Calculations on Hf4MnRh3 in P4/mmm (+0.8% uniaxial strain along [110]) with r2SCAN yield a unit cell dimension a of 3.263 Å, a c of 12.64 Å, a theoretical density of 13.29 g/cm³, an average distance from each atom to its closest neighbor of 2.761 Å, a minimum first-shell coordination distance d_min of Hf of 2.742 Å and a first-shell Hf bond distance (max.) of 3.263 Å.

Calculations on Ba4Zn6TlGaSn8 in I-42m, no. 121 with r2SCAN yield a unit cell dimension a of 6.885 Å, a c of 22.44 Å, a theoretical density of 6.760 g/cm³ and an average distance from each atom to its closest neighbor of 2.932 Å.

Calculations on Hf2SnS3Se3 in P3m1, no. 156 with r2SCAN+rVV10 yield a unit cell dimension a of 3.699 Å, a c of 18.18 Å, a theoretical density of 6.233 g/cm³ and an average distance from each atom to its closest neighbor of 2.607 Å.

Experimentally, unstrained Zn3V2O8 (Cmce) has a density of 5000 kg/m³. Calculations on Zn3V2O8 (zinc orthovanadate) in R-3m, no. 166 ((0001) in-plane biaxial strain of +1%) with HSE06 yield a unit cell dimension a of 6.077 Å, a c of 13.76 Å, a theoretical density of 4.824 g/cm³, an average distance from each atom to its closest neighbor of 1.786 Å, a minimum first-shell coordination distance d_min of Zn of 2.037 Å and a first-shell Zn bond distance (max.) of 2.178 Å.

With r2SCAN, we obtain for Sc2Cu6Ge in C2/m, no. 12 (uniaxial [100] strain of +3%) a unit cell dimension a of 8.804 Å, a lattice parameter b of 5.262 Å, a c of 5.604 Å, a theoretical density of 6.971 g/cm³, an average distance from each atom to its closest neighbor of 2.476 Å and a minimum first-shell coordination distance d_min of Sc of 2.769 Å.

With r2SCAN, we obtain for WInO4 in Cmmm, no. 65 (uniaxial [010] strain of -2%) a unit cell dimension a of 6.768 Å, a lattice parameter b of 6.867 Å, a c of 3.097 Å, a theoretical density of 8.369 g/cm³, an average distance from each atom to its closest neighbor of 1.978 Å and a minimum first-shell coordination distance d_min of W of 1.896 Å.

Calculations on Ga2Al6N4Sb3As in Cm, no. 8 (uniaxial [010] strain of +4.5%) with r2SCAN yield a unit cell dimension a of 12.84 Å, a lattice parameter b of 8.592 Å, a c of 6.243 Å, a theoretical density of 4.403 g/cm³, an average distance from each atom to its closest neighbor of 2.164 Å and a minimum first-shell coordination distance d_min of Sb of 2.694 Å.

With PBEsol, we obtain for Co3AgCu3 in I4mm, no. 107 a unit cell dimension a of 2.568 Å, a c of 24.92 Å, a theoretical density of 9.609 g/cm³ and an average distance from each atom to its closest neighbor of 2.478 Å.

With r2SCAN, we obtain for Mg2Pt9Ni in P4/mmm, no. 123 a unit cell dimension a of 3.894 Å, a c of 11.72 Å, a theoretical density of 17.40 g/cm³ and an average distance from each atom to its closest neighbor of 2.736 Å.

Calculations on SrAl2O4 (strontium aluminate) in Ama2, no. 40 with HSE06 yield a unit cell dimension a of 8.511 Å, a lattice parameter b of 8.857 Å, a c of 5.149 Å, a theoretical density of 3.518 g/cm³ and an average distance from each atom to its closest neighbor of 1.862 Å.

Calculations on ordered GaTe0.125Se0.5S0.375 in P3m1, no. 156 ((0001) in-plane biaxial strain of -0.8%) with HSE06+D3 yield a unit cell dimension a of 3.702 Å, a c of 32.70 Å, a theoretical density of 4.695 g/cm³, an average distance from each atom to its closest neighbor of 2.419 Å, a minimum first-shell coordination distance d_min of Te of 2.570 Å and a first-shell Te bond distance (max.) of 2.570 Å.

Calculations on Ni4BSi in P4/mmm, no. 123 with r2SCAN yield a unit cell dimension a of 3.527 Å, a c of 5.160 Å, a theoretical density of 7.079 g/cm³ and an average distance from each atom to its closest neighbor of 2.144 Å.